Q: What does scalar-relativistic LDA give for an isolated pair of neutral Be and Sc atoms (lowest electronic state found, classical scattering by the repulsive part of the potential, by centre-of-mass energy) (remark: not checked against measurements)?
A: The σm at 100 eV is 1.82 Å², the σm at 300 eV is 0.904 Å², the σm at 1000 eV is 0.355 Å² and the σm at 3000 eV is 0.131 Å².

Task: estimate the HSE06 + Boltzmann transport with a constant mean free path result for tantalum rhodium phosphide (TaRhP) in Pnma (r2SCAN structure, axes b < a < c) (remark: not checked against measurements).
Answer: transverse Lorentz-force magnetoresistance Δρ/ρ (mean over three axes, B × MFP = 100 T nm) 2.2 %, transverse Lorentz-force magnetoresistance Δρ/ρ (mean over three axes, B × MFP = 1000 T nm) 58 %, relative resistivity change from orbital motion in a longitudinal magnetic field, averaged over three axes at Bℓ = 100 T nm 1.8 % and relative resistivity change from orbital motion in a longitudinal magnetic field, averaged over three axes at Bℓ = 1000 T nm 38 %

Task: estimate the HSE06 (partly with r2SCAN force constants) + T-matrix and Boltzmann transport result for Cr_B in zinc-blende BP in F-43m (neutral, 3 unpaired electrons, 1e20 defects/cm³, 300 K, relaxation-time approximation) (remark: the same calculation in r2SCAN missed its lab check; leaves out scattering by the defect's spin or reorientation; rough, as its electronic state depends on the k-points; rough, as an atom is too loosely held to be harmonic).
Answer: phonon frequency at 50% cumulative lattice thermal conductivity 8.0 THz and phonon MFP Λ at κ_cum/κL = 50% 43 nm

Q: What does rev-vdW-DF2 give for adsorbed CH3N(C)CH(O)CHN(C)CH3 on Co(0001) (remark: this method missed its lab check)?
A: The formation energy relative to CH4(g), NH3(g), H2O(g) and H2(g) is 7.28 eV.